First-principles data

At the BEEF-vdW level, CuVO3 (Im-3) (biaxially strained by -2% in the (001) plane) shows a computed band gap of 0.00 eV.